Computed values

formula & space group & system & theory & remark & result \\
\hline
TaVMn$_{2}$Ir$_{2}$Al$_{2}$ & P$\bar{4}$m2 & - & HSE06 & - & DOS near E$_{F}$ (about ±0.4 eV) 0.010 states/eV per atom \\
Nb$_{2}$V$_{2}$B$_{3}$ & C2/m & - & optB86b-vdW & - & DOS near E$_{F}$ (about ±0.4 eV) 0.474 states/eV per atom \\
La$_{8}$As$_{3}$P$_{3}$N & R$\bar{3}$m & V$_{\mathrm{La}}$ (q = 0) (6-fold site), 30-site supercell & mTASK & - & DOS near E$_{F}$ (about ±0.4 eV) 0.197 states/eV per atom \\
PtTaNbTe$_{6}$ & Cm & - & vdW-DF-C09 & - & DOS near E$_{F}$ (about ±0.4 eV) 0.312 states/eV per atom \\
RhCoAl$_{2}$ & Fm$\bar{3}$m & Rh$_{\mathrm{Al}}$ (q = 0), 32-site supercell & MS-B86bl & - & DOS near E$_{F}$ (about ±0.4 eV) 0.446 states/eV per atom \\
SrY3Zn4 & P4/mmm & neutral Zn-on-Sr antisite, 32-atom cell & r²SCAN & - & DOS near E$_{F}$ (about ±0.4 eV) 0.700 states/eV per atom \\
Zr$_{4}$As$_{3}$ & I$\bar{4}$3d & Zr$_{\mathrm{i}}$ (q = 0), 28-site supercell & LDA & - & DOS near E$_{F}$ (about ±0.4 eV) 0.600 states/eV per atom \\
Hf$_{2}$CrSi$_{2}$ & P4/mbm & V$_{\mathrm{Hf}}$ (q = 0), 30-site supercell & PBEsol & - & DOS near E$_{F}$ (about ±0.4 eV) 0.634 states/eV per atom; electron spin polarization in an energy window around E$_{F}$ -3.88 %; cell spin magnetic moment 1.881 μB; largest on-site spin moment 0.485 μB \\
LaTiGe3 & P63/mmc & neutral Ge vacancy, 30-atom cell & PBEsol & - & DOS near E$_{F}$ (about ±0.4 eV) 0.429 states/eV per atom \\
TiSn$_{2}$S$_{2}$SeTe$_{3}$ & P1 & - & HSE06+D3(BJ) & - & DOS near E$_{F}$ (about ±0.4 eV) 0.325 states/eV per atom \\
FeZn$_{2}$Al$_{6}$ & P$\bar{6}$2m & - & LDA & - & DOS near E$_{F}$ (about ±0.4 eV) 0.429 states/eV per atom \\
Zr$_{3}$Ta$_{4}$C$_{7}$ & P$\bar{1}$ & V$_{\mathrm{C}}$ (q = 0) (site 1 of 4), 42-site supercell & PBEsol & - & DOS near E$_{F}$ (about ±0.4 eV) 0.247 states/eV per atom \\
CaYLi$_{2}$Pb$_{2}$ & C2/m & - & r²SCAN & - & DOS near E$_{F}$ (about ±0.4 eV) 0.382 states/eV per atom \\
Cr$_{2}$Se$_{3}$ (chromium sesquiselenide) & P$\bar{3}$1c & Ni$_{\mathrm{Cr}}$ (site 2 of 3), on 1 of 16 sublattice sites & PBEsol & doubtful & DOS near E$_{F}$ (about ±0.4 eV) 0.444 states/eV per atom; cell spin magnetic moment 42.14 μB; largest on-site spin moment 2.937 μB \\
Mg$_{2}$Ag$_{3}$In & Cmmm & Ga$_{\mathrm{In}}$, 25% Ga-doped & HSE06 & - & DOS near E$_{F}$ (about ±0.4 eV) 0.224 states/eV per atom \\
Pt$_{3}$Al & I4/mcm & - & AM05 & - & DOS near E$_{F}$ (about ±0.4 eV) 0.514 states/eV per atom \\
Sc3PdNi2 & P4/mmm & Fe substituting for Ni, 1 in 8 & HSE06 & - & DOS near E$_{F}$ (about ±0.4 eV) 0.484 states/eV per atom \\
YScInAl & P4mm & Cd$_{\mathrm{In}}$, on 1 of 8 sublattice sites & HSE06 & - & DOS near E$_{F}$ (about ±0.4 eV) 0.436 states/eV per atom \\
ZrVN2 & P3m1 & Nb substituting for Zr (site 1 of 3), 16.7% Nb & r²SCAN+D3(BJ) & - & DOS near E$_{F}$ (about ±0.4 eV) 0.581 states/eV per atom \\
awaruite (Ni$_{3}$Fe) & - & Cr$_{\mathrm{Ni}}$, on 1 of 24 sublattice sites & PBEsol & doubtful & DOS near E$_{F}$ (about ±0.4 eV) 0.915 states/eV per atom; electron spin polarization in an energy window around E$_{F}$ -53.02 %; cell spin magnetic moment 34 μB; largest on-site spin moment 2.864 μB \\
Mg$_{14}$CuBi & P$\bar{6}$m2 & Li$_{\mathrm{Mg}}$ (next to 12 Mg), on 1 of 28 sublattice sites & SCAN & - & DOS near E$_{F}$ (about ±0.4 eV) 0.389 states/eV per atom \\
CaCuO$_{2}$ & Cmmm & V$_{\mathrm{Ca}}$ (q = 0), 32-site supercell & LDA & - & DOS near E$_{F}$ (about ±0.4 eV) 0.630 states/eV per atom \\
La$_{8}$As$_{3}$PS$_{4}$ & R$\bar{3}$m & As$_{\mathrm{S}}$ (q = 0) (site 2 of 2), 32-site supercell & r²SCAN & - & DOS near E$_{F}$ (about ±0.4 eV) 0.356 states/eV per atom \\
Sc$_{2}$IrAl & Fm$\bar{3}$m & V$_{\mathrm{Ir}}$ (q = 0), 32-site supercell & HSE06 & - & DOS near E$_{F}$ (about ±0.4 eV) 0.343 states/eV per atom \\
VNi$_{2}$Zn$_{3}$ & P4/mmm & - & r²SCAN & - & DOS near E$_{F}$ (about ±0.4 eV) 0.586 states/eV per atom \\
TiPt$_{4}$S$_{3}$Se$_{7}$ & P3m1 & Se$_{\mathrm{S}}$ (q = 0) (site 3 of 3), 45-site supercell & rVV10 & doubtful: the average over energy may be far from the value at the Fermi level itself, and can even change the other way & DOS near E$_{F}$ (about ±0.4 eV) 0.326 states/eV per atom \\
Al$_{5}$S$_{8}$ & F$\bar{4}$3m & - & HISS & - & DOS near E$_{F}$ (about ±0.4 eV) 0.353 states/eV per atom \\
Ba2Pt3CuGe4 & P-4m2 & neutral Ge-on-Pt antisite (5-fold site), 30-atom cell & HSE06 & - & DOS near E$_{F}$ (about ±0.4 eV) 0.388 states/eV per atom \\
YbZn$_{2}$As$_{2}$ & P$\bar{3}$m1 & V$_{\mathrm{Yb}}$ (q = 0), 30-site supercell & HSE06 & doubtful & DOS near E$_{F}$ (about ±0.4 eV) 0.356 states/eV per atom \\
filled skutterudite EuFe$_{4}$P$_{12}$ & - & - & PBEsol+SOC & - & DOS near E$_{F}$ (about ±0.4 eV) 0.648 states/eV per atom; largest on-site spin moment 6.294 μB; largest orbital moment magnitude on any atom 0.466 μB \\
ScSi2 & C2/c & W substituting for Sc, 1 in 16 & PBEsol & - & DOS near E$_{F}$ (about ±0.4 eV) 0.358 states/eV per atom \\
Ca$_{7}$Sn$_{2}$GeN$_{2}$ & Cmmm & - & optB86b-vdW & - & DOS near E$_{F}$ (about ±0.4 eV) 0.207 states/eV per atom \\